reduced-density amorphous InGaZnO₄ (ρ = 5.24 g cm⁻³), O atom (bonded to 1 In and 3 Zn; 2.67 Å from the defect) at an O vacancy (charge +2; the missing O was bonded to 3 In and 1 Zn; nearest metals In at 2.4 Å, In at 2.6 Å, Zn at 2.8 Å, In at 3.2 Å and Zn at 3.3 Å) by DFT-r2SCAN (remark: such values missed their lab check; a learned potential made the glass; includes a lasting rearrangement of the glass) → oxygen-17 quadrupolar coupling C_Q -2.44 MHz, EFG asymmetry parameter η 0.50